Computed values

formula & space group & method & volume [Å³ per atom] \\
\hline
Nb2WCo4Ag & Pmmm & PET-OMat-S (machine-learned potential) & 13.8 \\